Computed values

r²SCAN gives LaRuBN [P4/nmm, no. 129] a mean Bader basin volume (La) of 18.9 Å³, a mean Bader basin volume (Ru) of 16.1 Å³, a mean Bader basin volume (B) of 6.2 Å³ and a mean Bader basin volume (N) of 14.8 Å³. r²SCAN gives Mg [P63/mmc] an absorption of a small sphere in water (400 to 700 nm) of 3.9 μm²/μm³ and an absorption of a small sphere in water (700 to 1350 nm) of 0.80 μm²/μm³. r2SCAN+rVV10 gives the tin telluride Sn2Te3 [Pnma, no. 62] a shear modulus of 13.9 GPa, a Young's modulus of 34.2 GPa, a Poisson ratio of 0.23, a density of 6.15 g/cm³, a hydrostatic bulk modulus of 18.4 GPa and a universal anisotropy index of 1.1. r2SCAN+rVV10 shifted to the HSE06 gap predicts that CsPaCl5 [C2/c] has a refractive index at long wavelengths of 1.70, an electronic permittivity of 2.88, a refractive index at 589 nm of 1.72, a birefringence at long wavelengths of 0.059, a birefringence at 589 nm of 0.063 and a Abbe number of 45.